monoclinic Fe₂ZnGa₃Ge₂ (P2₁/c, #14), double counting: fixed, kelvin: 600 / PBEsol+DMFT at 600 K with a fixed double counting, paramagnetic / band gap of the paramagnetic state from DMFT: 0.0 eV / DMFT quasiparticle mass enhancement m*/m_b: 1.40 / DMFT Sommerfeld coefficient per mole of formula units: 22.5 mJ/(mol K²) / largest persistent on-site moment along one axis in the paramagnetic DMFT solution: 0.30 μ_B / max. local √⟨m_z²⟩ (DMFT): 1.67 μ_B
Ti2Co3CuAl2 (Pn-3m), double counting: fixed, bands: pbesol, kelvin: 600 / PBEsol+DMFT at 600 K with a fixed double counting, paramagnetic / band gap of the paramagnetic state from DMFT: 0.0 eV / DMFT quasiparticle mass enhancement m*/m_b: 1.69 / DMFT Sommerfeld coefficient per mole of formula units: 30.2 mJ/(mol K²) / largest persistent on-site moment along one axis in the paramagnetic DMFT solution: 0.39 μ_B / max. local √⟨m_z²⟩ (DMFT): 1.60 μ_B
rhombohedral Zr₂TaFe₆ (R3̄m, #166) / r2SCAN+DMFT at 600 K with a fixed double counting, paramagnetic / band gap of the paramagnetic state from DMFT: 0.0 eV
WTc2O7 (I-4m2), double counting: following, bands: r2scan, kelvin: 600 / r2SCAN+DMFT at 600 K, paramagnetic / band gap of the paramagnetic state from DMFT: 0.0 eV / DMFT quasiparticle mass enhancement m*/m_b: 1.29 / DMFT Sommerfeld coefficient per mole of formula units: 7.2 mJ/(mol K²) / largest persistent on-site moment along one axis in the paramagnetic DMFT solution: 0.36 μ_B / max. local √⟨m_z²⟩ (DMFT): 1.73 μ_B
cubic Co₂TiIn (Fm3̄m, #225), double counting: fixed, bands: pbesol, kelvin: 600 / PBEsol+DMFT at 600 K with a fixed double counting, paramagnetic / band gap of the paramagnetic state from DMFT: 0.0 eV / DMFT quasiparticle mass enhancement m*/m_b: 1.99 / DMFT Sommerfeld coefficient per mole of formula units: 29.9 mJ/(mol K²) / largest persistent on-site moment along one axis in the paramagnetic DMFT solution: 0.49 μ_B / max. local √⟨m_z²⟩ (DMFT): 1.60 μ_B
cubic Ti₁₂Fe₁₂N₅ (F4̄3m, #216), double counting: fixed, bands: r2scan, kelvin: 600 / r2SCAN+DMFT at 600 K with a fixed double counting, paramagnetic / band gap of the paramagnetic state from DMFT: 0.0 eV / largest persistent on-site moment along one axis in the paramagnetic DMFT solution: 0.81 μ_B / max. local √⟨m_z²⟩ (DMFT): 1.95 μ_B
tetragonal CrRu₄Ga₃ (I4/mmm, #139), double counting: fixed, kelvin: 600 / PBEsol+DMFT at 600 K with a fixed double counting, paramagnetic / band gap of the paramagnetic state from DMFT: 0.0 eV / DMFT quasiparticle mass enhancement m*/m_b: 2.00 / DMFT Sommerfeld coefficient per mole of formula units: 52.0 mJ/(mol K²) / DMFT persistent local moment: 2.00 μ_B / instantaneous local moment from dynamical mean-field theory: 2.68 μ_B
Zr2Fe3Al (P63/mmc), double counting: fixed, bands: r2scan, kelvin: 600 / r2SCAN+DMFT at 600 K with a fixed double counting, paramagnetic / band gap of the paramagnetic state from DMFT: 0.0 eV / largest persistent on-site moment along one axis in the paramagnetic DMFT solution: 0.83 μ_B / max. local √⟨m_z²⟩ (DMFT): 1.92 μ_B
hexagonal Zr₃Fe₃BeSi₂ (P6̄2m, #189), double counting: fixed, bands: pbesol, kelvin: 600 / PBEsol+DMFT at 600 K with a fixed double counting, paramagnetic / band gap of the paramagnetic state from DMFT: 0.0 eV / DMFT quasiparticle mass enhancement m*/m_b: 1.96 / DMFT Sommerfeld coefficient per mole of formula units: 40.1 mJ/(mol K²) / largest persistent on-site moment along one axis in the paramagnetic DMFT solution: 0.82 μ_B / max. local √⟨m_z²⟩ (DMFT): 1.98 μ_B
Ti6CN3 (P21/m) / r2SCAN+DMFT at 600 K with a fixed double counting, paramagnetic / band gap of the paramagnetic state from DMFT: 0.0 eV / DMFT quasiparticle mass enhancement m*/m_b: 1.15 / DMFT Sommerfeld coefficient per mole of formula units: 10.3 mJ/(mol K²) / max. local √⟨m_z²⟩ (DMFT): 1.54 μ_B / largest persistent on-site moment along one axis in the paramagnetic DMFT solution: 0.10 μ_B
rhombohedral BaMoO₃ (R3̄m, #166), u: 4.1, double counting: following, bands: pbesol, kelvin: 600 / PBEsol+DMFT at 600 K with U = 4.1 eV, paramagnetic / band gap of the paramagnetic state from DMFT: 0.0 eV / DMFT quasiparticle mass enhancement m*/m_b: 1.62 / DMFT Sommerfeld coefficient per mole of formula units: 10.4 mJ/(mol K²) / largest persistent on-site moment along one axis in the paramagnetic DMFT solution: 0.63 μ_B / max. local √⟨m_z²⟩ (DMFT): 1.74 μ_B
monoclinic Ti₂Mn₃Al (C2/m, #12), double counting: fixed, bands: pbesol, kelvin: 600 / PBEsol+DMFT at 600 K with a fixed double counting, paramagnetic / band gap of the paramagnetic state from DMFT: 0.0 eV / DMFT quasiparticle mass enhancement m*/m_b: 2.00 / DMFT Sommerfeld coefficient per mole of formula units: 31.9 mJ/(mol K²) / largest persistent on-site moment along one axis in the paramagnetic DMFT solution: 1.04 μ_B / max. local √⟨m_z²⟩ (DMFT): 2.33 μ_B